α-cristobalite SiO2(101) with 4.9 single silanols per nm², band of the Si-O stretch of OH bonded to Si (the lower in wavenumber of 2 such; one mode per cell) at the reacting site after the step Zn-O-H* + HfCl4 → Zn-O-HfCl3* + HCl (earlier: ZnMe2 binds at O-H and loses Me as CH4, then H2O replaces the grafted group's Me with OH, releasing CH4), 1.6 nm² cell | DFT (PBEsol) (remark: such values missed their lab check in r2SCAN+rVV10; the product may have lower forms) | harmonic vibrational frequency 851 cm⁻¹